First-principles data

* Zr28Ti8In8Pb5SnC20Bi6Te(001) in Cm, monoclinic, slab: large: BEEF-vdW, on RPBE's structures E_ads(H) from BEEF-vdW 0.04 eV, BEEF-vdW adsorption energy of OH 0.56 eV, BEEF-vdW adsorption energy difference E_ads(H) − E_ads(OH) -0.52 eV
* Ni3InN(130) in Cmcm, orthorhombic: BEEF-vdW, on RPBE's structures E_ads(H) from BEEF-vdW -0.43 eV